First-principles data

With HSE06, we obtain for B6V2Zr (P6/mmm) (keeping the NbV2B6 lattice) a calculated bandgap energy of 0.00 eV.
Calculations on TaTi2Zr (Fm-3m) with r2SCAN yield a calculated bandgap energy of 0.00 eV.
Calculations on FIn (I4/mmm) with B1WC yield a calculated bandgap energy of 1.70 eV.
Calculations on F3KLi2 (Immm) (+1.6% biaxial strain parallel to (010), zero out-of-plane strain) with HSE06 yield a calculated bandgap energy of 9.15 eV.
Calculations on MgH4O2Br2 (C2/m) (on the lattice of MgH4O2I2) with HSE06 yield a calculated bandgap energy of 5.11 eV.
With PBEsol, we obtain for Se8Ti3Zr (Cm) (remark: doubtful: the gap is so narrow that the bands may be crossed or inverted) a calculated bandgap energy of 0.04 eV.
Calculations on SrO2 (Cmcm) (-3% uniaxial strain along [100], other dimensions held) with B3LYP yield a calculated bandgap energy of 4.78 eV.
Calculations on HgMgO3Zn (P2/m) (uniaxial strain ε = +2% along [001]) with B1WC yield a calculated bandgap energy of 2.26 eV.
Calculations on Al2BaO6Zr (P-3m1) (keeping the PbAl2ZrO6 lattice) with PBEsol yield a calculated bandgap energy of 1.91 eV.
Calculations on CdInNiRh (F-43m) with HISS yield a calculated bandgap energy of 0.00 eV.
Calculations on AgCu2Al4 (I4/mmm) (on the lattice of RhCu2Al4) with HSE06 yield a calculated bandgap energy of 0.00 eV.
With PBEsol+SOC, we obtain for D022 Al3Ta (I4/mmm) a calculated bandgap energy of 0.00 eV. Measurements on it find a band gap of 0 eV (metallic, no gap).
With HSE06, we obtain for InN4ScY2 (Cmmm) (+2.4% biaxial strain parallel to (001), zero out-of-plane strain) a calculated bandgap energy of 1.80 eV.
Calculations on NW2 (P63/mmc) with r2SCAN+SOC yield a calculated bandgap energy of 0.00 eV.
Calculations on CaCdZn5Se7 (R3m) with TASK yield a calculated bandgap energy of 2.70 eV.
With HISS+SOC, we obtain for BaO10Si2Sr5 (Fmm2) ((001) plane strained biaxially by -1.2%) a calculated bandgap energy of 6.10 eV.
With HSE06, we obtain for CNNbTi (R3m) a calculated bandgap energy of 0.00 eV.
Calculations on Ba3LaN4 (I4/mmm) with PBEsol yield a calculated bandgap energy of 0.00 eV.
Calculations on Ca2CdTe2S (Immm) with LDA yield a calculated bandgap energy of 0.71 eV.
With HSE06, we obtain for Ga6AlAs7 (R3m) a calculated bandgap energy of 1.48 eV.
With LDA, we obtain for Cs2K3NaH4F2 (C2) (+1.5% biaxial strain in the (001) plane, other dimensions held) a calculated bandgap energy of 2.72 eV.
With r2SCAN, we obtain for HfZr4 (Immm) ((010) plane strained biaxially by -1%) a calculated bandgap energy of 0.00 eV.
With HSE06+D3(BJ), we obtain for NbSnS2Se2 (P-3m1) (-2.4% biaxial strain in the (0001) plane) a calculated bandgap energy of 0.00 eV.
With PBEsol, we obtain for Ag5Sn (R32) ((10-10) plane strained biaxially by +1.2%) a calculated bandgap energy of 0.00 eV.
Calculations on Y2Si2CN6 (Immm) with HSE06 yield a calculated bandgap energy of 1.56 eV.
With HSE06, we obtain for Cu4GeS6Sn (Cm) ((100) plane strained biaxially by +1%) a calculated bandgap energy of 0.70 eV.
Calculations on CdGaSbSe (R3m) ((0001) plane strained biaxially by -2%) with r2SCAN yield a calculated bandgap energy of 0.52 eV.
With WC, we obtain for Ti4Co3Cu (Pmmm) (+4.5% shear strain between [100] and [010]) a calculated bandgap energy of 0.00 eV.
With LDA, we obtain for In3NAs2 (P3m1) a calculated bandgap energy of 0.00 eV.
Calculations on CaInLa2S (P4/mmm) with HISS yield a calculated bandgap energy of 0.00 eV.
Calculations on CGa4O4 (I-4) with B1WC yield a calculated bandgap energy of 3.40 eV.
Calculations on Cd2Hg2MgTe5 (R3m) with HSE06 yield a calculated bandgap energy of 0.85 eV.